Calculated properties

Within r2SCAN+rVV10, KAuThSe3 (space group Cmcm) is found to have a calculated E_gap of 1.92 eV.
Within r²SCAN, BiCrO4Cl (space group C2/m) is found to have an electron density-of-states effective mass of 6.1 m0, a Nc at 300 K of 3.8e+20 cm^-3, an energy separation to the next conduction band of 0.20 eV, a hole effective mass of 2.7 m0, a valence-band density-of-states effective mass of 5.4 m0 and a valence-band effective DOS at 300 K of 3.2e+20 cm^-3.
PtAuIn (space group Pmc21) was studied in r²SCAN, where its In 5p PDOS per atom integrated over occupied states equals 2.0 and its In 5p-band center vs. EF (occupied states) equals -3.90 eV.
Within r²SCAN, LaYGe₂ (space group Amm2) is found to have a magnetic moment per atom of 0.06 Bohr magnetons per atom.
Within r2SCAN+U shifted to the HSE06 gap, Fe₂Cr₃O₁₂ (space group P2₁/c) is found to have an optical absorption edge at 1 μm⁻¹ (direct transitions only) of 3.27 eV, a calculated excess of the optical onset over the energy gap of 0.04 eV, an optical absorption edge at 10 μm⁻¹ (direct transitions only) of 3.41 eV, an absorption coefficient at 589 nm from direct transitions of 0.00 per μm and an ideal solar cell efficiency for a 0.5 μm thick absorber with direct absorption only of 2.4 %.
Li₄BiScO₆ (space group C2) was studied in r2SCAN+SOC, where its spin splitting of the valence band equals 1 meV and its conduction-band spin splitting equals 0.00 meV.
Within r²SCAN, Hf₂Nb₂Au (space group I4/mmm) is found to have a bulk modulus of 153 GPa.
SrYIn (space group I4/mmm) was studied in r²SCAN, where its N(EF) equals 0.24 per eV per atom.
Within r2SCAN+U, KYbFeO₃ (space group Cmcm) is found to have a volume per atom of 16.5 Å³ per atom.
Within r²SCAN, Zr₆RhIn₂ (space group P6̄2m) is found to have a Zr 4d partial density of states at the Fermi level per eV per Zr atom of 1.17, a Rh 4d partial density of states at the Fermi level per eV per Rh atom of 0.29, an In 5s partial density of states at the Fermi level per eV per In atom of 0.024 and an In 5p partial density of states at the Fermi level per eV per In atom of 0.31.
CaGe(SO₄)₃ (space group R3c) was studied in r²SCAN, where its CBM effective mass equals 0.45 m0.
Within r²SCAN, PdPtZn₆ (space group P4/mmm) is found to have a L* (CIELAB colour) of 83, a CIELAB a* of 7, a b* of 7 and a metric chroma C*ab of 10.
MnV₃O₈ (space group Cm) was studied in HSE, where its max abs(m) in Mn atomic spheres equals 3.33 Bohr magnetons and its max abs(m) in V atomic spheres equals 0.73 Bohr magnetons.
Ti₄FeZn₃ (space group P4/mmm) was studied in r²SCAN, where its dNN(Ti–Fe) equals 2.57 angstrom and its dNN(Ti–Zn) equals 2.72 angstrom.
ordered CaGa₁.₅Al₀.₅ (space group Cm) was studied in r²SCAN, where its bulk modulus equals 56 GPa.
Na₃DyBi₂Se₆ (space group C2/m) was studied in r2SCAN+rVV10 shifted to the HSE06 gap, where its zero-frequency electronic refractive index equals 2.86, its ε∞ equals 8.21, its n at 589 nm equals 3.24, its optical birefringence (λ → ∞) equals 0.237, its Δn(589 nm) equals 0.375 and its optical absorption edge at 1 μm⁻¹ (direct transitions only) equals 2.89 eV.